We ran PBEsol on rescaled r2SCAN geometries on a free-standing 1.77 nm thick (111) film of RuSi (Pm-3m) (21 atomic layers, both faces Si-terminated, 300 K, current along [10-1]) (remark: not checked against measurements) and found that its ballistic conductance per unit width at E − EF = +0.1 eV is 9.04 G₀/nm.
When a freestanding (100) thin film (t = 1.1 nm) of purple gold (Fm-3m, no. 225) (7 atomic planes, both outermost planes Al, [001] transport at 300 K) is calculated with PBEsol on rescaled r2SCAN geometries (remark: not checked against measurements), the ballistic conductance per unit width at E − EF = -0.2 eV is 11.4 G₀/nm, the ballistic conductance per unit width at E − EF = -0.1 eV is 11.2 G₀/nm, the ballistic conductance per unit width at E − EF = +0.1 eV is 11.2 G₀/nm and the ballistic conductance per unit width at E − EF = +0.2 eV is 10.8 G₀/nm.